Calculated properties

compound & system & functional & remark & intensity-weighted mean harmonic frequency [1/cm] \\
\hline
α-cristobalite SiO2(101) with 4.9 single silanols per nm² & band of the rock of CH3 bonded to Ga (the lower in wavenumber of 2 such; 2 modes per cell) at the reacting site after the step Hf-O-H* + GaMe3 → Hf-O-GaMe2* + CH4 (earlier: HfCl4 binds at O-H and loses Cl as HCl, then H2O replaces the grafted group's Cl with OH, releasing HCl (three times)), 1.6 nm² cell & rev-vdW-DF2 & such values missed their lab check in r2SCAN+rVV10; the product may have lower forms & 685 \\